DFT results

[r²SCAN + SOC + Boltzmann transport] SrCu2Si2 (I4/mmm) (remark: the same calculation in r2SCAN missed its lab check): phonon-limited electrical resistivity along a at 373 K = 15.2 uOhm cm, electron-phonon resistivity at 373 K along [001] = 10.1 uOhm cm, direction-averaged phonon-limited resistivity at 373 K = 13.0 uOhm cm
[DFT (PBEsol)] TaN (P-6m2), randomly placed Si atoms on Ta sites, 2.9 per 100 lattice sites, or 6% of the Ta sites: minimum Si–Si nearest-neighbor distance = 3.67 angstrom, shortest Si–Ta distance = 2.63 angstrom, shortest Si–N distance = 1.89 angstrom, minimum Ta–Ta nearest-neighbor distance = 2.81 angstrom, shortest Ta–N distance = 2.12 angstrom, minimum N–N nearest-neighbor distance = 2.74 angstrom
[ωB97M-V//ωB97X-D3(BJ)] the gas-phase dissociation PtCl(CO)⁺ → PtCl⁺ + CO (remark: not checked against measurements): ΔE of dissociation at 0 K = 2.11 eV
[r²SCAN+rVV10] polar Pca2₁ HfO2 with cation-site fractions of 6.25% La and 6.25% Nb, (001) film, +2% biaxial strain, one Hf28La2Nb2O64 SQS: volumetric mass density = 9.685 g/cm^3, effective frequency of the polar lattice vibrations = 268 cm⁻¹
[rev-vdW-DF2] reaction cyclo[C(CH2CH3)CH2CH2CHCH]* → EtCpH* + H* on Ru(10-15), EtCpH: 1-ethylcyclopentadiene (remark: this method missed its lab check): activation energy from the adsorbed reactant = 0.17 eV
[B2GP-PLYP-D3(BJ)//ωB97X-D3(BJ)] gaseous Ru(O2CH)3⁻, singlet, anion of: tris(formato)ruthenium: ΔE(singlet → triplet) excluding zero-point energy = 0.18 eV
[r²SCAN+rVV10//rev-vdW-DF2] *SiFCH3 → *CH3 + *SiF on the Si-terminated (111) facet of C54-TiSi2 (remark: the same calculation in rev-vdW-DF2 missed its lab check; the surface itself rearranges): activation energy from the adsorbed reactant = 1.48 eV
[LAK on r²SCAN geometries] InGaZnO4 in the amorphous phase, O vacancy holding one H (charge 0; as H on metal; the missing O was bonded to 1 In and 3 Zn; nearest metals Zn at 1.7 Å, Zn at 1.9 Å, Zn at 2.6 Å, In at 2.7 Å and Ga at 3.2 Å) (remark: not checked against measurements; a learned potential made the glass; this form is never the stable one in HSE06): standard deviation of the complete electron paramagnetic resonance line shape from hyperfine coupling to indium, gallium and hydrogen nuclei = 126.7 mT, RMS field spread σB of the whole In, Ga and H EPR hyperfine pattern about its center of gravity (largest single-nucleus contribution excluded) = 11.0 mT, normalized participation ratio of the spin density (~170-atom cell) = 0.040